Simulation summary

Co₅Zn₂GaSi₂(105) surface (space group P4mm, #99), slab: large by DFT (r2SCAN) -> ΔE_H* (r2SCAN) -0.71 eV
Zr₅TaC₆ (space group C2/c, #15) by RPBE -> DFT-RPBE adsorption energy E_ads of H -0.26 eV
Cr₃Nb₉S₁₆(010) surface (space group P2₁, #4) by DFT (r2SCAN) (remark: on the CrNb side of (010), next to Nb) -> ΔE‡_diss(CH₄*, r²SCAN) 0.27 eV, r2SCAN transition-state energy for CH₄ dissociation -0.22 eV
GdY₇Si₈O₂₈ (space group P1, #1) by DFT (r2SCAN) -> volume 13 Å3/atom
TlV₄Se₆S₂(112̄) surface (space group Cm, #8) by DFT (r2SCAN) -> surface energy γ 0.2 J/m2
Pd3Te2Se6 (space group R-3) by DFT (r2SCAN) -> volume 23 Å3/atom
BeSc2Te4 (space group Pnma), start: r²SCAN by GW (G0W0@r²SCAN) -> calculated band-gap energy 1.6 eV
BaBe₂N₂ (space group I4/mcm, #140) by r²SCAN+rVV10 -> calculated band-gap energy 1.6 eV
Ca₃Ni₂V(P₂O₇)₃ (space group P1̄, #2) by r²SCAN+U -> calculated density 3.57 g/cc, energy relative to competing phases 11 meV per atom
wadeite-type Rb₂HfSi₃O₉(101̄0) surface by DFT (r2SCAN) -> ionization potential (IP) 6.3 eV
Mg₃Cr₂O₉ (space group Cmcm, #63) by DFT (r2SCAN) -> formation energy per atom -2.3 eV per atom
Cu₃Ga₄Se₈ (space group P1, #1) by r²SCAN+rVV10 -> calculated density 5.49 g/cc, energy relative to competing phases 15 meV per atom, crystal binding energy relative to isolated atoms 3.63 eV per atom, DOS(E_F) 0.38 per eV per atom
ScAs2I9 (space group P1), Ge on As's site by the study of a defect (r²SCAN+rVV10, along one configuration coordinate) -> width of the acceptor-related luminescence band at room temperature 0.33 eV, Huang–Rhys parameter S of the defect center 20.8
BaGd₇Sc₇HfO₁₆ (space group Cm, #8) by DFT (r2SCAN) -> volume 18 Å3/atom
Mg₄Ga₂N (space group I4₁/amd, #141) by DFT (r2SCAN) -> magnetic moment 0.0 μB/atom
TaNiB(131) surface (space group Cmcm, #63), nonmagnetic calculation by DFT (r2SCAN) -> surface energy γ 3.0 J/m2
Sc₂Mg₃Si₃(112̄2) surface (space group P6₃/mcm, #193) by DFT (r2SCAN) (remark: perhaps lowered by a distortion) -> surface energy γ 1.0 J/m2
Na2Zn7Sn2As8 (space group P-4m2) by r²SCAN+rVV10 -> elastic shear modulus 32 GPa, E-modulus 81 GPa
Pt₄CuAg₃(101̄) surface (space group P2/m, #10) by r²SCAN+rVV10 -> surface energy γ 1.8 J/m2
ZnTa₃Se₆ (space group P6₃22, #182) by DFT (r2SCAN) -> bulk modulus 73 GPa
LiTa₂O₄N (space group Cmcm, #63) by DFT (r2SCAN) -> magnetic moment 0.0 μB/atom
CaMnO2 (space group R-3m) by DFT (r2SCAN) -> largest atomic magnetic moment 4.25 μ_B, μ_0M_s 0.00 T, FM stabilisation energy against the most favourable competing order -20 meV per magnetic atom
Sc₂Zr₂N₃(311̄) surface (space group C2/m, #12) by DFT (r2SCAN) -> surface energy γ 1.4 J/m2
GdAg₈Hg₁₅ZnB₇Se₃₂ (space group P1, #1) by r²SCAN+rVV10 -> bulk modulus 40 GPa